Computed values

[DFT-r2SCAN] Sc4Zr2C3S3 (space group C2/c): shortest Zr–C distance = 2.29 Å, shortest Sc–C distance = 2.35 Å, shortest Sc–S distance = 2.64 Å
[DFT-r2SCAN] Ni7AlGe2 (space group I4/mmm): shortest Ni–Ge distance = 2.32 Å, shortest Ni–Al distance = 2.48 Å, Ni–Ni nearest-neighbor distance = 2.48 Å
[r²SCAN+rVV10] Rb2OsOCl5 (space group I4mm): shortest Os–O distance = 1.72 Å, shortest Os–Cl distance = 2.36 Å, shortest Rb–Cl distance = 3.41 Å
[DFT-r2SCAN] ZnTeF6 (space group R-3): shortest Zn–F distance = 2.02 Å, shortest Te–F distance = 2.08 Å
[DFT-r2SCAN] Nb2WSi6 (space group C222): Si–Si nearest-neighbor distance = 2.53 Å, shortest W–Si distance = 2.57 Å, shortest Nb–Si distance = 2.58 Å
[DFT-r2SCAN] Ni5InSb (space group P4/mmm): shortest Ni–Sb distance = 2.51 Å, shortest Ni–In distance = 2.60 Å, Ni–Ni nearest-neighbor distance = 2.60 Å
[DFT-r2SCAN] Zr5O2 (space group C2/c): shortest Zr–O distance = 2.26 Å
[DFT-r2SCAN] AgGa3Al (space group Pmma): shortest Ga–Al distance = 2.65 Å, shortest Ag–Ga distance = 2.74 Å
[DFT-r2SCAN] Zr2CuGeSi3 (space group Cmcm): shortest Cu–Si distance = 2.38 Å, Si–Si nearest-neighbor distance = 2.41 Å, shortest Ge–Si distance = 2.62 Å, shortest Zr–Si distance = 2.74 Å
[DFT-r2SCAN] Gd3AlO (space group Pm-3m): shortest Gd–O distance = 2.39 Å, shortest Gd–Al distance = 3.38 Å
[r²SCAN+rVV10] GdNpSe4 (space group Imm2): Se–Se nearest-neighbor distance = 2.73 Å, shortest Gd–Se distance = 2.85 Å, shortest Np–Se distance = 2.85 Å
[r²SCAN+U] Fe2OF3 (space group Cmcm): shortest Fe–O distance = 1.91 Å, shortest Fe–F distance = 2.00 Å
[r²SCAN+rVV10] Fr4TlCl5 (space group I4): shortest Tl–Cl distance = 2.92 Å, shortest Fr–Cl distance = 3.47 Å
[r²SCAN+rVV10] C20H15NO (space group P-1): shortest C–H distance = 1.08 Å, shortest C–O distance = 1.24 Å, C–C nearest-neighbor distance = 1.36 Å, shortest C–N distance = 1.38 Å
[DFT-r2SCAN] Pt5InTe (space group P4/mmm): shortest Pt–Te distance = 2.72 Å, shortest Pt–In distance = 2.83 Å
[r²SCAN+rVV10] Rb2HgBr3Cl (space group Immm): shortest Hg–Cl distance = 2.67 Å, shortest Hg–Br distance = 2.74 Å, shortest Rb–Br distance = 3.38 Å
[DFT-r2SCAN] Au4Ga3Sn (space group Pmm2): shortest Au–Ga distance = 2.60 Å, shortest Au–Sn distance = 2.73 Å
[DFT-r2SCAN] Ca2PdSi2 (space group P4/mbm): Si–Si nearest-neighbor distance = 2.50 Å, shortest Pd–Si distance = 2.58 Å, shortest Ca–Si distance = 2.95 Å
[DFT-r2SCAN] YCoIr2Ga4 (space group R-3m): shortest Co–Ga distance = 2.50 Å, shortest Ir–Ga distance = 2.52 Å, shortest Y–Ga distance = 2.97 Å
[r²SCAN+rVV10] C12H12Na2O14Rb2 (space group P-1): shortest H–O distance = 0.98 Å, shortest H–C distance = 1.09 Å, shortest C–O distance = 1.23 Å, shortest Na–O distance = 2.30 Å, shortest Rb–O distance = 2.79 Å
[r²SCAN+rVV10] C15H10N4O2 (space group P-1): shortest H–N distance = 1.04 Å, shortest C–H distance = 1.08 Å, shortest C–O distance = 1.24 Å, shortest C–N distance = 1.32 Å, C–C nearest-neighbor distance = 1.38 Å
[r²SCAN+rVV10] Li2GeAt4 (space group C2/m): shortest Li–At distance = 2.90 Å, shortest Ge–At distance = 3.07 Å
[r²SCAN+rVV10] C11H11N3O2S (space group P-1): shortest H–N distance = 1.05 Å, shortest C–H distance = 1.08 Å, shortest C–N distance = 1.33 Å, C–C nearest-neighbor distance = 1.38 Å, shortest O–S distance = 1.43 Å
[DFT-r2SCAN] Li4Sc3TaS8 (space group R-3m): shortest Ta–S distance = 2.53 Å, shortest Sc–S distance = 2.57 Å, shortest Li–S distance = 2.61 Å
[r²SCAN+rVV10] C24H31BN9Tl (space group R3m): shortest C–H distance = 1.08 Å, shortest C–N distance = 1.16 Å, shortest B–H distance = 1.20 Å, C–C nearest-neighbor distance = 1.39 Å, shortest Tl–N distance = 2.73 Å
[DFT-r2SCAN] Y3CuAl4 (space group Pmmn): shortest Cu–Al distance = 2.51 Å, shortest Y–Cu distance = 2.75 Å
[DFT-r2SCAN] Hf2Pd9In (space group P4/mmm): shortest Hf–Pd distance = 2.76 Å, Pd–Pd nearest-neighbor distance = 2.80 Å, shortest Pd–In distance = 2.82 Å
[DFT-r2SCAN] LaMgSn (space group Pnma): shortest Mg–Sn distance = 2.92 Å, shortest La–Sn distance = 3.37 Å
[DFT-r2SCAN] RaYbAgS3 (space group C2/m): shortest Ag–S distance = 2.61 Å, shortest Yb–S distance = 2.75 Å, shortest Ra–S distance = 3.13 Å
[DFT-r2SCAN] CaOs2P2 (space group I4/mmm): shortest Os–P distance = 2.34 Å, shortest Ca–P distance = 3.17 Å
[DFT-r2SCAN] ordered Mg7Hf0.5Zr0.5 (space group Pm): Mg–Mg nearest-neighbor distance = 2.96 Å, shortest Hf–Zr distance = 3.06 Å
[DFT-r2SCAN] Ag3VO4 (space group P-43n): shortest V–O distance = 1.73 Å, shortest Ag–O distance = 2.34 Å